We ran DFT-PBE on a neutral vacant Mg site (site 2 of 3) in Mg₃CdZn₂O₆ [P3m1] (36 atoms per supercell, pure elements as reference) and found that its formation energy is 8.3 eV.
We ran DFT-PBEsol on a neutral vacant In site in In₂AlP₃ [P3̄m1] (24 atoms per supercell, pure elements as reference) and found that its formation energy is 2.1 eV.
When a neutral Ge vacancy in TlGeI3 [Cmcm] (30-atom cell, from the pure elements) is calculated with DFT-PBEsol (remark: doubtful: it includes the strain energy of another functional's geometry), the formation energy is 2.0 eV.
We ran DFT-PBEsol on neutral Ti on the Hf site in HfTiN [Cmmm] (24 atoms per supercell, pure elements as reference) and found that its formation energy is 0.0 eV.
When a neutral vacant Mg site in MgZn₂O₃ [P3m1] (24-atom supercell under +0.75% (0001) biaxial strain ({111} of the parent cubic lattice), pure-element chemical potentials) is calculated with DFT-PBE, the formation energy is 7.9 eV.
When a neutral vacant S site (6-fold site) in Nb₃S₄ [P6₃/m] (supercell of 28 atoms, under niobium-rich conditions) is calculated with DFT (LDA) (remark: doubtful: it includes the strain energy of another functional's geometry), the formation energy is 1.6 eV.
We ran DFT-r2SCAN on a neutral vacant Na site in NaSbO₂ [C2/c] (32 atoms per supercell, pure elements as reference) and found that its formation energy is 3.5 eV.
When a neutral vacant Cl site in a sheet of CrOCl (24 atoms per supercell, pure elements as reference) is calculated with DFT (LDA) (remark: doubtful: it includes the strain energy of another functional's geometry), the formation energy is 3.1 eV.
We ran DFT (LDA) on a neutral In-on-Al antisite in InAlSb2 [P-4m2] (32-atom cell, from the pure elements) (remark: doubtful: it includes the strain energy of another functional's geometry) and found that its formation energy is 0.1 eV.
We ran RPBE on a neutral vacant Ga site in corundum-type Ga₂O₃ (supercell of 40 atoms, under gallium-rich conditions) (remark: doubtful: it includes the strain energy of another functional's geometry) and found that its formation energy is 9.0 eV.
When a neutral vacant H site (site 1 of 2) in LiH₂N [C2] (32 atoms per supercell, pure elements as reference) is calculated with PET-OMat-S+D3(BJ) (machine-learned potential), the formation energy is 2.6 eV.
When a neutral O interstitial in AlN [I4/mmm] (-2% biaxial (001) strain, 32-atom supercell, N-rich conditions) is calculated with DFT (LDA) (remark: doubtful: it includes the strain energy of another functional's geometry), the formation energy is 1.8 eV.
We ran DFT-PBEsol on a neutral vacant Si site in β-Si₃N₄ (supercell of 28 atoms, under silicon-rich conditions) and found that its formation energy is 11.9 eV.
We ran PBE+D3(BJ) on a neutral Sn vacancy (site 2 of 2) in Sn3GeO8 [Immm] (24-atom cell, from the pure elements) (remark: doubtful: it includes the strain energy of another functional's geometry) and found that its formation energy is 12.0 eV.
We ran DFT-r2SCAN on neutral Si on the Ge site in ordered Ge₀.₅Si₀.₅O₂ [I4₁md] (48 atoms per supercell, pure elements as reference) (remark: doubtful: it includes the strain energy of another functional's geometry) and found that its formation energy is -3.1 eV.
When a neutral vacant O site (site 1 of 2) in MgTa₂O₆ [P4₂/mnm] (36 atoms per supercell, pure elements as reference) is calculated with DFT-PBEsol, the formation energy is 6.6 eV.
We ran DFT-PBEsol on a neutral vacant Ga site (site 3 of 7) in ordered In₀.₁₂₅Ga₀.₈₇₅As [P1] (32 atoms per supercell, pure elements as reference) and found that its formation energy is 3.0 eV.
We ran DFT-PBE on a neutral H interstitial in W2MoSi6 [C222] (36-atom cell, from the pure elements) and found that its formation energy is 2.1 eV.
We ran vdW-DF on a neutral vacant Mo site (next to 3 S and 3 Te) in ordered MoS₁.₅Te₀.₅ [P3m1] (24 atoms per supercell, pure elements as reference) (remark: doubtful: it includes the strain energy of another functional's geometry) and found that its formation energy is 2.8 eV.
We ran PET-OMat-S+D3(BJ) (machine-learned potential) on a neutral vacant In site in ordered In₀.₂₅Ga₀.₅Al₀.₂₅As [R3m] (32 atoms per supercell, pure elements as reference) and found that its formation energy is 2.5 eV.
We ran SevenNet-0 (machine-learned potential) on a neutral vacant vanadium site in MoVS₂Te₂ [P3m1] (24 atoms per supercell, pure elements as reference) (remark: doubtful: it includes the strain energy of another functional's geometry) and found that its formation energy is 2.2 eV.
We ran PW91 on neutral Na on the In site in NaInSe₂ [R3̄m] (28 atoms per supercell, pure elements as reference) (remark: doubtful: it includes the strain energy of another functional's geometry) and found that its formation energy is 1.3 eV.
When a neutral vacant Al site (next to 8 Al and 4 Cu) in Al₂Cu [Pmmm] (supercell of 36 atoms, under aluminum-rich conditions) is calculated with DFT-PBEsol, the formation energy is 0.7 eV.
When a neutral Se vacancy in Hg2SSe [P3m1] (36-atom cell, from the pure elements) is calculated with PBE+D3 (remark: doubtful: it includes the strain energy of another functional's geometry), the formation energy is 2.1 eV.